r2SCAN+rVV10 predicts that a surface Ta atom (bonded to 10 Ta, and to Ti of the adsorbate; level with the adsorbate-free surface's top heavy atom) beside the adsorbed product of the step Ti(NMe2)4 → Ti(NMe2)3* + NMe2* on bare (110)-oriented tantalum surface (coverage 0.81 per nm²) (remark: the product may have lower forms) has a minimum Ta–Ta bond length of 2.74 Å, a longest Ta–Ta bond of 3.38 Å and a d(Ta–Ti_ads) of 2.75 Å.